According to r²SCAN+rVV10, lanthanum-doped tetragonal Hf0.75Zr0.25O2 (space group P42/nmc) with La on 6.25% of its cation sites and compensating vacancies on 1.56% of its O sites (zero stress, one Hf23Zr7La2O63 special quasirandom structure (SQS)) (remark: the tetragonal cell is distorted, and is tetragonal only on average) has an average length of bonds to O of 2.143 Å.